Formula  Space group  Method  Theoretical absorption onset energy minus bandgap [eV]  Direct absorption onset at α = 10 μm⁻¹ [eV]  589 nm absorption coefficient due to k-conserving transitions [per μm]  Photovoltaic efficiency limit of a 0.5 μm film from direct optical transitions [%]
CsF3  R-3m  r2SCAN shifted to the HSE06 gap  0.17  4.39  0.00  0.0
CsRbAgBi  P21/m  r2SCAN shifted to the HSE06 gap with spin–orbit coupling  0.26  1.92  23  25.7
ZrSe$_{2}$  No. 166  r2SCAN+rVV10 shifted to the HSE06 gap  0.94  1.98  13  10.0
Ag$_{2}$HgGeSe$_{2}$S$_{2}$  No. 5  r2SCAN+rVV10 shifted to the HSE06 gap  0.06  2.19  8.6  30.9
MgFeTiO$_{4}$  No. 76  r2SCAN+U shifted to the HSE06 gap  0.12  3.71  0.00  12.3
ScNbCo2Bi2  Pmn21  r2SCAN shifted to the HSE06 gap  0.55  1.76  43  19.1
AgNbCl$_{6}$  No. 12  r2SCAN+rVV10 shifted to the HSE06 gap  0.35  2.77  0.00  10.9
LiCuO$_{2}$  No. 12  r2SCAN shifted to the HSE06 gap  0.50  3.18  0.00  5.2
Bi$_{3}$MnS$_{6}$  No. 11  r2SCAN shifted to the HSE06 gap  0.22  1.55  9.7  25.8
Ru$_{2}$O$_{5}$  No. 12  r2SCAN shifted to the HSE06 gap  0.31  2.03  16  18.4
KPbP  No. 186  r2SCAN+rVV10 shifted to the HSE06 gap  0.12  2.03  12  25.1
AuInTe$_{2}$  No. 60  r2SCAN+rVV10 shifted to the HSE06 gap  0.16  2.38  5.2  24.8
LaBiTe  No. 62  r2SCAN shifted to the HSE06 gap with spin–orbit coupling  0.35  1.22  40  5.8
LiAuGa2S4  I-4  r2SCAN shifted to the HSE06 gap  0.07  3.57  0.00  10.2
Sr$_{3}$GeP$_{4}$  No. 62  r2SCAN+rVV10 shifted to the HSE06 gap  0.04  1.63  21  32.5
Sc$_{2}$Te$_{3}$  No. 163  r2SCAN+rVV10 shifted to the HSE06 gap  0.23  1.74  26  23.7
CrSbS$_{3}$  No. 62  r2SCAN+rVV10 shifted to the HSE06 gap  0.56  2.38  0.17  13.2
KPaP$_{2}$  No. 166  r2SCAN+rVV10 shifted to the HSE06 gap  0.11  2.28  0.00  18.0
La$_{2}$MgZnTe$_{5}$  No. 36  r2SCAN+rVV10 shifted to the HSE06 gap  0.23  2.48  5.5  24.4
Li$_{2}$SrPbSb$_{2}$  No. 164  r2SCAN+rVV10 shifted to the HSE06 gap  0.29  1.35  75  22.8
La$_{2}$ThSe$_{5}$  No. 62  r2SCAN+rVV10 shifted to the HSE06 gap  0.61  2.99  0.59  13.9
Rb$_{5}$OBrCl$_{2}$  No. 71  r2SCAN+rVV10 shifted to the HSE06 gap  0.90  5.97  0.17  6.4
monoclinic ordered Rb₀.₅K₁.₅AgSb  Pm  r2SCAN+rVV10 shifted to the HSE06 gap  0.50  2.37  0.56  16.3
YbSi2O2N2  P1  r2SCAN shifted to the HSE06 gap  0.05  3.54  0.00  14.9